Calculations on Pu2KBr6 (space group P-31m, No. 162) with r²SCAN+rVV10 yield a nearest-neighbour Pu–Br distance of 2.94 angstrom and a nearest-neighbour K–Br distance of 3.24 angstrom. Calculations on Ac3CuMn2O9 (space group P-3m1) with r²SCAN+U yield a nearest-neighbour Mn–O distance of 1.91 angstrom, a nearest-neighbour Cu–O distance of 2.03 angstrom and a nearest-neighbour Ac–O distance of 2.77 angstrom. With DFT (r2SCAN), we obtain for Sc3ZnN (space group Cmcm) a nearest-neighbour Sc–N distance of 2.23 angstrom and a nearest-neighbour Sc–Zn distance of 2.83 angstrom. Calculations on CrCuO3 (space group C2/m, No. 12) with r²SCAN+U yield a nearest-neighbour Cr–O distance of 1.87 angstrom and a nearest-neighbour Cu–O distance of 1.89 angstrom. With r²SCAN+rVV10, we obtain for InLaSe2 (space group Amm2, No. 38) a nearest-neighbour In–Se distance of 2.63 angstrom and a nearest-neighbour La–Se distance of 3.11 angstrom. Calculations on Y2Ce2CI5 (space group C2/m, No. 12) with r²SCAN+rVV10 yield a nearest-neighbour Y–C distance of 2.42 angstrom, a nearest-neighbour Ce–C distance of 2.65 angstrom, a nearest-neighbour Y–I distance of 3.08 angstrom and a nearest-neighbour Ce–I distance of 3.19 angstrom. Calculations on BiLaK2O4 (space group P2/m, No. 10) with DFT (r2SCAN) yield a nearest-neighbour Bi–O distance of 2.42 angstrom, a nearest-neighbour La–O distance of 2.44 angstrom and a nearest-neighbour K–O distance of 2.80 angstrom. With r²SCAN+rVV10, we obtain for AlMgKSb2 (space group C2/m, No. 12) a nearest-neighbour Al–Sb distance of 2.69 angstrom, a nearest-neighbour Mg–Sb distance of 2.80 angstrom and a nearest-neighbour K–Sb distance of 3.59 angstrom. Calculations on La3O3Se (space group R-3, No. 148) with DFT (r2SCAN) yield a nearest-neighbour La–O distance of 2.41 angstrom and a nearest-neighbour La–Se distance of 3.12 angstrom. Calculations on Ba3In9Bi2 (space group Immm) with DFT (r2SCAN) yield a smallest indium–indium separation d_min of 2.89 angstrom, a nearest-neighbour In–Bi distance of 3.15 angstrom and a nearest-neighbour Ba–In distance of 3.64 angstrom. Calculations on Ga3ZnMg2 (space group Fmmm, No. 69) with DFT (r2SCAN) yield a nearest-neighbour Zn–Ga distance of 2.48 angstrom and a nearest-neighbour Mg–Ga distance of 2.98 angstrom. With r²SCAN+rVV10, we obtain for caesium tetrachloromercurate (Cs2HgCl4) (space group Pnma, No. 62) a nearest-neighbour Hg–Cl distance of 2.46 angstrom and a nearest-neighbour Cs–Cl distance of 3.43 angstrom. With r²SCAN+rVV10, we obtain for C30H26I2N6Pd (space group P-1) a nearest-neighbour H–C distance of 1.08 angstrom, a smallest nitrogen–nitrogen separation d_min of 1.31 angstrom, a nearest-neighbour N–C distance of 1.37 angstrom, a smallest carbon–carbon separation d_min of 1.39 angstrom, a nearest-neighbour Pd–C distance of 2.03 angstrom and a nearest-neighbour Pd–I distance of 2.63 angstrom. With DFT (r2SCAN), we obtain for Sc6NiRu5 (space group Immm) a nearest-neighbour Sc–Ru distance of 2.74 angstrom and a nearest-neighbour Sc–Ni distance of 2.77 angstrom. Calculations on Cs8Br3Cl4F (space group C2/m, No. 12) with r²SCAN+rVV10 yield a nearest-neighbour Cs–F distance of 3.21 angstrom, a nearest-neighbour Cs–Cl distance of 3.41 angstrom and a nearest-neighbour Cs–Br distance of 3.53 angstrom. With DFT (r2SCAN), we obtain for BaP2TeO8 (space group C2/m, No. 12) a nearest-neighbour P–O distance of 1.51 angstrom, a nearest-neighbour Te–O distance of 2.11 angstrom and a nearest-neighbour Ba–O distance of 2.78 angstrom. Calculations on YNi2Al (space group R-3m) with DFT (r2SCAN) yield a nearest-neighbour Ni–Al distance of 2.42 angstrom and a nearest-neighbour Y–Ni distance of 2.73 angstrom. With DFT (r2SCAN), we obtain for Ca2Mg6In3 (space group P-62m) a nearest-neighbour Mg–In distance of 2.85 angstrom and a nearest-neighbour Ca–Mg distance of 3.51 angstrom. With DFT (r2SCAN), we obtain for Zn2Ru2LaC (space group P4/mmm, No. 123) a nearest-neighbour Ru–C distance of 2.06 angstrom, a smallest zinc–zinc separation d_min of 2.52 angstrom and a nearest-neighbour La–C distance of 2.80 angstrom. With DFT (r2SCAN), we obtain for Sn2PdBa3O9 (space group P-3m1, No. 164) a nearest-neighbour Pd–O distance of 2.03 angstrom, a nearest-neighbour Sn–O distance of 2.05 angstrom and a nearest-neighbour Ba–O distance of 2.86 angstrom. Calculations on Sc4SiTe2Se (space group P2/m, No. 10) with DFT (r2SCAN) yield a nearest-neighbour Sc–Si distance of 2.64 angstrom, a nearest-neighbour Sc–Se distance of 2.75 angstrom and a nearest-neighbour Sc–Te distance of 2.93 angstrom. With r²SCAN+rVV10, we obtain for Sc3LiBr8 (space group R-3m, No. 166) a nearest-neighbour Li–Br distance of 2.69 angstrom and a nearest-neighbour Sc–Br distance of 2.69 angstrom. With DFT (r2SCAN), we obtain for AgCd3C4O12 (space group C2, No. 5) a nearest-neighbour C–O distance of 1.27 angstrom, a nearest-neighbour Cd–O distance of 2.23 angstrom and a nearest-neighbour Ag–O distance of 2.35 angstrom. With r²SCAN+rVV10, we obtain for C6H4HgN4S2 (space group C2/c) a nearest-neighbour C–H distance of 1.08 angstrom, a nearest-neighbour C–N distance of 1.17 angstrom, a nearest-neighbour C–S distance of 1.64 angstrom and a nearest-neighbour Hg–N distance of 2.52 angstrom. Calculations on Pt2PdCoO6 (space group Cmmm, No. 65) with r²SCAN+U yield a nearest-neighbour Pd–O distance of 1.97 angstrom, a nearest-neighbour Pt–O distance of 2.01 angstrom and a nearest-neighbour Co–O distance of 2.16 angstrom. Calculations on C12H12N2O2S2 (space group P21/c, No. 14) with r²SCAN+rVV10 yield a nearest-neighbour C–H distance of 1.08 angstrom, a nearest-neighbour O–N distance of 1.30 angstrom, a nearest-neighbour C–N distance of 1.36 angstrom and a nearest-neighbour C–S distance of 1.74 angstrom. Calculations on CoLa2GeN (space group P21/m, No. 11) with DFT (r2SCAN) yield a nearest-neighbour Co–N distance of 1.83 angstrom, a nearest-neighbour Co–Ge distance of 2.38 angstrom and a nearest-neighbour La–N distance of 2.42 angstrom. With r²SCAN+rVV10, we obtain for Bi2Au4CaBa (space group R-3m, No. 166) a nearest-neighbour Ca–Au distance of 2.92 angstrom, a nearest-neighbour Au–Bi distance of 3.01 angstrom and a nearest-neighbour Ba–Au distance of 3.33 angstrom. Calculations on perovskite-type Rh3DyB with DFT (r2SCAN) yield a nearest-neighbour Rh–B distance of 2.08 angstrom and a nearest-neighbour Dy–Rh distance of 2.95 angstrom. With r²SCAN+rVV10, we obtain for Ba6N3Br2Cl (space group P-3m1) a nearest-neighbour Ba–N distance of 2.78 angstrom, a nearest-neighbour Ba–Cl distance of 3.31 angstrom and a nearest-neighbour Ba–Br distance of 3.43 angstrom. With DFT (r2SCAN), we obtain for ZnKSF (space group P63mc, No. 186) a nearest-neighbour Zn–F distance of 1.96 angstrom, a nearest-neighbour Zn–S distance of 2.35 angstrom and a nearest-neighbour K–F distance of 2.52 angstrom. With r²SCAN+rVV10, we obtain for gold(V) fluoride (AuF5) (space group C2/c, No. 15) a nearest-neighbour Au–F distance of 1.89 angstrom.